First-principles data

crystal	space group	case	method	remark	change in relaxed ideal work of fracture per Cu atom (energy at the new surface minus that in the bulk, negative if embrittling) [eV]	relative change in relaxed cleavage energy compared with the pristine crystal [%]	ideal work of separation to form two relaxed surfaces [J/m^2]
TiN	Fm-3m, No. 225	brittle cleavage along a (100) sheet of Cu solutes occupying Ti lattice sites, Cu coverage 2.79 nm⁻², i.e. 1 per 4 surface primitive cells, neutral supercell, 2.12 Å interplanar spacing at the cut, both fracture faces terminated by Ti and N	r2SCAN meta-GGA	not checked against measurements	-0.51	-7.7	2.73